{"formula": "Ag₅NBr₂", "sg": "R3̄m", "xc": "DFT (r2SCAN)", "electronic DOS in a window of about ±0.2 eV centered on the Fermi energy [states/eV per atom]": 0.181}
{"formula": "SnSi₃C₂Ge₂", "sg": "Pm", "case": "+3.6% [001]/[010] shear strain", "xc": "GFN1-xTB (tight binding)", "remark": "doubtful: it relaxed to a cell whose proportions differ from the given one's by over 8%", "electronic DOS in a window of about ±0.2 eV centered on the Fermi energy [states/eV per atom]": 0.240, "ΔE vs. the undeformed cell [meV atom⁻¹]": 3.137, "shear stress [GPa]": 1.731}
{"formula": "Ru₂YSi₂", "sg": "I4/mmm", "case": "at a pressure of 12 GPa", "xc": "DFT (LDA)", "electronic DOS in a window of about ±0.2 eV centered on the Fermi energy [states/eV per atom]": 0.498}
{"formula": "hexagonal close-packed Os", "xc": "DFT (LDA)", "electronic DOS in a window of about ±0.2 eV centered on the Fermi energy [states/eV per atom]": 0.578, "Fermi velocity averaged over the Fermi surface [10⁵ m/s]": 8.177}
{"formula": "ordered PtIn₁.₅Ga₀.₅", "sg": "P4̄m2", "case": "under uniaxial strain of +2% in the [100] direction, other dimensions fixed", "xc": "DFT (PBE)", "electronic DOS in a window of about ±0.2 eV centered on the Fermi energy [states/eV per atom]": 0.424, "ΔE vs. the undeformed cell [meV atom⁻¹]": 2.826, "stress along the uniaxial loading direction (positive for tension) [GPa]": 2.386}
{"formula": "NiPd₂PtGe₄", "sg": "Pm", "xc": "DFT (PBE)", "electronic DOS in a window of about ±0.2 eV centered on the Fermi energy [states/eV per atom]": 0.335}
{"formula": "WNbSe₄", "sg": "P6̄m2", "case": "uniaxial [11̄00] strain of -4.5%", "xc": "rVV10", "electronic DOS in a window of about ±0.2 eV centered on the Fermi energy [states/eV per atom]": 0.499, "ΔE vs. the undeformed cell [meV atom⁻¹]": 20.14, "stress along the uniaxial loading direction (positive for tension) [GPa]": -6.440}
{"formula": "zinc-blende FeN", "xc": "DFT (LDA)", "electronic DOS in a window of about ±0.2 eV centered on the Fermi energy [states/eV per atom]": 0.635, "Fermi velocity averaged over the Fermi surface [10⁵ m/s]": 3.774}
{"formula": "HfTiNbN3", "sg": "P3m1", "xc": "DFT (r2SCAN)", "electronic DOS in a window of about ±0.2 eV centered on the Fermi energy [states/eV per atom]": 0.374}
{"formula": "KIn2CSb", "sg": "P4mm", "case": "-1.5% biaxial strain in the (001) plane", "xc": "DFT (r2SCAN)", "remark": "doubtful", "electronic DOS in a window of about ±0.2 eV centered on the Fermi energy [states/eV per atom]": 0.259}
{"formula": "NbZrSn₂O₆", "sg": "R3m", "xc": "DFT (PBE)", "electronic DOS in a window of about ±0.2 eV centered on the Fermi energy [states/eV per atom]": 0.432}
{"formula": "AgAlTe2", "sg": "R-3m", "xc": "DFT (PBE)", "electronic DOS in a window of about ±0.2 eV centered on the Fermi energy [states/eV per atom]": 0.355, "Fermi velocity averaged over the Fermi surface [10⁵ m/s]": 5.104}
{"formula": "AlLa₂As₃", "sg": "P6̄m2", "case": "at a pressure of 2 GPa", "xc": "PBE+D3(BJ)", "electronic DOS in a window of about ±0.2 eV centered on the Fermi energy [states/eV per atom]": 0.512}
{"formula": "B2 CoFe", "sg": "Pm-3m", "case": "-3% uniaxial strain along [110], other dimensions held", "xc": "RPBE", "electronic DOS in a window of about ±0.2 eV centered on the Fermi energy [states/eV per atom]": 0.627, "Fermi velocity averaged over the Fermi surface [10⁵ m/s]": 3.807, "spin polarisation near the Fermi level [%]": -53.38, "max. atomic spin moment ms [μB]": 2.850, "ΔE vs. the undeformed cell [meV atom⁻¹]": 11.83, "stress along the uniaxial loading direction (positive for tension) [GPa]": -10.27, "measured": "unstrained CoFe (Pm-3m): ordered moment = 2.9 μB (for Fe, ordered alloy, neutron diffraction and magnetometer)"}
{"formula": "WVC2", "sg": "Pmm2", "case": "+3% biaxial strain in the (001) plane", "xc": "revTPSS", "electronic DOS in a window of about ±0.2 eV centered on the Fermi energy [states/eV per atom]": 0.728, "Fermi velocity averaged over the Fermi surface [10⁵ m/s]": 3.073}
{"formula": "AuF", "sg": "Fm3̄m", "xc": "DFT (PBEsol)", "electronic DOS in a window of about ±0.2 eV centered on the Fermi energy [states/eV per atom]": 0.823, "Fermi velocity averaged over the Fermi surface [10⁵ m/s]": 2.635}
{"formula": "ScBN₂", "sg": "Cmm2", "xc": "DFT (LDA)", "electronic DOS in a window of about ±0.2 eV centered on the Fermi energy [states/eV per atom]": 0.237, "Fermi velocity averaged over the Fermi surface [10⁵ m/s]": 3.251}
{"formula": "Heusler Co₂MnSb", "sg": "Fm3̄m", "xc": "DFT (PBE)", "remark": "doubtful", "electronic DOS in a window of about ±0.2 eV centered on the Fermi energy [states/eV per atom]": 0.304, "spin polarisation near the Fermi level [%]": 50.68}
{"formula": "Hg2Cd", "sg": "I4/mmm", "case": "on the lattice of Hf2Cd", "xc": "DFT (r2SCAN)", "electronic DOS in a window of about ±0.2 eV centered on the Fermi energy [states/eV per atom]": 0.319, "Fermi velocity averaged over the Fermi surface [10⁵ m/s]": 12.64}
{"formula": "SnCu₄Mg", "sg": "F4̄3m", "case": "under uniaxial strain of +2% in the [110] direction, other dimensions fixed", "xc": "DFT (LDA)", "electronic DOS in a window of about ±0.2 eV centered on the Fermi energy [states/eV per atom]": 0.150}
{"formula": "Nb₂Ru₃N₅", "sg": "R3̄m", "xc": "DFT (PBE)", "electronic DOS in a window of about ±0.2 eV centered on the Fermi energy [states/eV per atom]": 0.682}
{"formula": "TaZrNbO₆", "sg": "P3m1", "xc": "DFT (r2SCAN)", "electronic DOS in a window of about ±0.2 eV centered on the Fermi energy [states/eV per atom]": 0.799}
{"formula": "ordered NiGe₀.₂₅Si₀.₇₅", "sg": "Pm", "case": "uniaxial [100] strain of +0.5%", "xc": "DFT (PBE)", "electronic DOS in a window of about ±0.2 eV centered on the Fermi energy [states/eV per atom]": 0.303, "ΔE vs. the undeformed cell [meV atom⁻¹]": 0.155, "stress along the uniaxial loading direction (positive for tension) [GPa]": 0.929}
{"formula": "TaSiCSn", "sg": "Pmm2", "xc": "DFT (r2SCAN)", "remark": "doubtful", "electronic DOS in a window of about ±0.2 eV centered on the Fermi energy [states/eV per atom]": 0.587, "Fermi velocity averaged over the Fermi surface [10⁵ m/s]": 3.196}
{"formula": "VSe₂", "case": "two-dimensional (2D) nanosheet, uniaxially strained by +1.5% along a shortest lattice vector", "xc": "DFT (PBEsol)", "electronic DOS in a window of about ±0.2 eV centered on the Fermi energy [states/eV per atom]": 0.519, "spin polarisation near the Fermi level [%]": -9.07, "max. atomic spin moment ms [μB]": 0.695, "ΔE vs. the undeformed cell [meV atom⁻¹]": 1.271, "2D uniaxial stress σ (positive in tension) [N/m]": 1.078}
{"formula": "HfNb2TaC4", "sg": "R3m", "xc": "LDA (VWN)", "electronic DOS in a window of about ±0.2 eV centered on the Fermi energy [states/eV per atom]": 0.310}
{"formula": "TiTaSi₂", "sg": "Cmmm", "case": "keeping the ZrTiSi₂ lattice", "xc": "LAK", "electronic DOS in a window of about ±0.2 eV centered on the Fermi energy [states/eV per atom]": 0.525}
{"formula": "D019 SnV₃", "case": "at a pressure of 8 GPa", "xc": "MS2", "electronic DOS in a window of about ±0.2 eV centered on the Fermi energy [states/eV per atom]": 1.082}
{"formula": "ZrHf₄C₂N₃", "sg": "Imm2", "case": "biaxially strained by -0.5% in the (001) plane", "xc": "PBE+SOC", "electronic DOS in a window of about ±0.2 eV centered on the Fermi energy [states/eV per atom]": 0.267}
{"formula": "OsAgS3", "sg": "R3c", "case": "-1% biaxial strain in the (0001) plane", "xc": "DFT (PBE)", "electronic DOS in a window of about ±0.2 eV centered on the Fermi energy [states/eV per atom]": 0.677, "ΔE vs. the undeformed cell [meV atom⁻¹]": 1.297, "avg. in-plane stress (+ = tension) [GPa]": -1.215}
{"formula": "TaHfC₂", "sg": "P4/mmm", "xc": "WC", "electronic DOS in a window of about ±0.2 eV centered on the Fermi energy [states/eV per atom]": 0.273, "Fermi velocity averaged over the Fermi surface [10⁵ m/s]": 7.918}
{"formula": "AlLiZn", "sg": "P4mm", "xc": "DFT (r2SCAN)", "electronic DOS in a window of about ±0.2 eV centered on the Fermi energy [states/eV per atom]": 0.334, "Fermi velocity averaged over the Fermi surface [10⁵ m/s]": 9.603}